DFT results

Compound & Space group & Case & Theory & Remark & Result \\
\hline
Al2ScSn & P4/mmm & on the lattice of Mg2ScSn & GGA-PBEsol & doubtful & average v$_{F}$ 5.591 10⁵ m/s \\
Ti$_{2}$MoNi intermetallic & No. 123 & - & TM & doubtful & average v$_{F}$ 2.767 10⁵ m/s \\
Ba$_{2}$CoGa intermetallic & No. 160 & on the lattice of Ba2PtGa & GGA-PBEsol & doubtful & average v$_{F}$ 1.888 10⁵ m/s \\
La$_{2}$OsPd intermetallic & No. 38 & - & r²SCAN & doubtful: two programs disagree under PBEsol & average v$_{F}$ 4.084 10⁵ m/s \\
LaCaPtAl & R3m & - & r²SCAN & doubtful & average v$_{F}$ 2.022 10⁵ m/s \\
Ca$_{3}$Zn intermetallic & No. 221 & on the lattice of Ca3Mg & r²SCAN & doubtful & average v$_{F}$ 3.576 10⁵ m/s \\
L12 Cu$_{3}$Pd & No. 221 & - & HSE03 & doubtful & average v$_{F}$ 8.283 10⁵ m/s \\
WZn intermetallic & No. 11 & - & GGA-PBEsol & doubtful & average v$_{F}$ 4.968 10⁵ m/s \\
L10 CuAu & - & -2.4% uniaxial strain along [001] & DFT-LDA & doubtful & average v$_{F}$ 9.560 10⁵ m/s \\
Y$_{2}$NiMg intermetallic & No. 123 & on the lattice of Y2NiZn & HISS & doubtful & average v$_{F}$ 5.814 10⁵ m/s \\
Y$_{2}$CuNi intermetallic & No. 123 & - & r2SCAN+rVV10 & doubtful & average v$_{F}$ 5.519 10⁵ m/s \\
Ag$_{2}$In intermetallic & No. 12 & on the lattice of Mg2In & PBEsol+D3(BJ) & doubtful & average v$_{F}$ 11.10 10⁵ m/s \\
VWNbRu intermetallic & No. 216 & - & r²SCAN & doubtful & average v$_{F}$ 2.784 10⁵ m/s \\
TiAu$_{2}$Ga intermetallic & No. 225 & - & r²SCAN & - & average v$_{F}$ 4.736 10⁵ m/s \\
hcp indium & - & - & DFT-LDA & doubtful & average v$_{F}$ 13.62 10⁵ m/s \\
B2 CuPd & - & - & rSCAN & - & average v$_{F}$ 3.420 10⁵ m/s \\
MgSn intermetallic & No. 187 & - & GGA-PBEsol & doubtful & average v$_{F}$ 12.49 10⁵ m/s \\
Ba2CaAl & P4/mmm & on the lattice of Sr2CaAl & HISS+SOC & doubtful & average v$_{F}$ 3.839 10⁵ m/s \\
La$_{2}$TeS & No. 160 & - & GGA-PBEsol & - & average v$_{F}$ 3.069 10⁵ m/s; Voigt–Reuss–Hill shear modulus 36.54 GPa; E$_{Hill}$ 93.68 GPa; c$_{11}$ 104.0 GPa; c$_{12}$ 44.07 GPa; c$_{13}$ 58.49 GPa \\
HfTiRu2 & Fm-3m & - & rSCAN & doubtful & average v$_{F}$ 5.168 10⁵ m/s \\
WMoRh$_{2}$ intermetallic & No. 25 & - & HSEsol & doubtful & average v$_{F}$ 6.099 10⁵ m/s \\
Zn$_{3}$Al intermetallic & No. 12 & +2% biaxial strain in the (010) plane & optB88-vdW & doubtful & average v$_{F}$ 13.68 10⁵ m/s \\
CaSi2 & P6/mmm & on the lattice of BaSi2 & PBEsol+U & doubtful & average v$_{F}$ 7.492 10⁵ m/s \\
Sc$_{2}$ZrIn intermetallic & No. 47 & - & WC & - & average v$_{F}$ 2.328 10⁵ m/s \\